Calculated properties

Formula; Case; Method; Remark; Result
Ca and Si co-doped wurtzite AlN (8.33% and 8.33% of cation sites, respectively); (0001) film at +1% biaxial strain, one quasi-random Al40Ca4Si4N48 cell; LDA; not checked against measurements; "cell length a 3.155 Å; cell parameter c 4.963 Å"
amorphous Mo72N18O10; melt-quenched; r²SCAN on PBEsol geometries; a learned potential made the glass; electronic density of states at the Fermi energy 0.57 states/(eV atom)